Computed values

YScHfSe5 (P1) by r2SCAN+rVV10 => formation energy from the elements -1.9 eV per atom
TiPt6In (Fm-3m) by the RPA on formation and cohesion (on r2SCAN's orbitals) => cohesive energy in the random-phase approximation 5.73 eV per atom
Ti3O5 (Cc) by r2SCAN+U => ρ 4.25 g cm⁻³, energy relative to the most stable decomposition products -8 meV per atom [experiment: Ti3O5 (C2/m): density 4.24 g/cm³ (298 K)]
Ta2VO6 (P42/mnm) by HSE06 => magnetic moment 0.0 μB per atom
HgCd2BeTe4 (Pmc21) by r2SCAN+rVV10 => magnetic moment 0.0 μB per atom
MgB12H9 (P1) by r²SCAN => ρ 1.04 g cm⁻³, cohesive energy per atom 4.66 eV per atom
Rb2PdCr2Te4 (Fddd) by r2SCAN+rVV10 => magnetic moment 0.0 μB per atom
V2MnBiPo2 (P-3m1) by r2SCAN+rVV10 => average volume per atom 25 Å³/atom
ThFeAsN (P4/nmm) by r²SCAN => largest atomic magnetic moment 2.89 μ_B, μ0M 0.00 T, ferromagnetic stabilization energy relative to the lowest competing magnetic order -326 meV per magnetic atom
CaMnTiN3 (Cc) by r²SCAN => ρ 3.81 g cm⁻³, energy relative to the most stable decomposition products 106 meV per atom, cohesive energy per atom 5.24 eV per atom, electronic density of states at the Fermi level N(EF) 0.21 per eV per atom
BaGa2TiO6 (C2/c) by r²SCAN => calculated smallest direct gap 3.70 eV
SmGdCrNiSi4 (Pmmn) by r²SCAN => average volume per atom 17 Å³/atom
Pr2MgCrO6 (P-1) by HSE06 (remark: 4f levels left out) => calculated smallest direct gap 2.50 eV
TmCrGe (Amm2) by r²SCAN => average volume per atom 19 Å³/atom
FeCoSb2 (P-3m1) by r²SCAN => formation energy from the elements 0.0 eV per atom
Cr3S4 (I41/amd), double counting: following, bands: pbesol, kelvin: 600 by PBEsol+DMFT at 600 K => magnetic-ion contribution to the states at the poorer edge of the DMFT gap (0 if there is no gap or a wide band sets it) 27 %
PbZnO3 (R-3) by r²SCAN => bulk modulus K 150 GPa
TaFe3 (Cmcm), (221) face by r²SCAN => surface energy γ 2.6 J/m^2
Ac2Co3O9 (I23) by r²SCAN => formation energy from the elements -2.1 eV per atom
MgSc2TaS6 (P-31m) by r2SCAN+rVV10 => ρ 4.09 g cm⁻³, energy relative to the most stable decomposition products 185 meV per atom, cohesive energy per atom 5.33 eV per atom, electronic density of states at the Fermi level N(EF) 0.54 per eV per atom
Cu3Ge2Sb5 (I-4m2) by r2SCAN+rVV10 => magnetic moment 0.0 μB per atom
LaCmAu2 (P21/m) by r²SCAN => average volume per atom 26 Å³/atom
Ti2VGa (F-43m), (210) face by r²SCAN (remark: perhaps lowered by a distortion) => surface energy γ 1.9 J/m^2
ZnSnWSe5 (P1) by r2SCAN+rVV10 => average volume per atom 24 Å³/atom